a-In–Ga–Zn–O with cation ratio In:Ga:Zn = 4:2:3, Zn atom (bonded to 4 O at 1.91 to 2.06 Å), defect-free, quenched sample 3; LAK on r²SCAN geometries (remark: such values missed their lab check; a learned potential made the glass); nuclear quadrupole coupling constant C_Q of ⁶⁷Zn: -17.7 MHz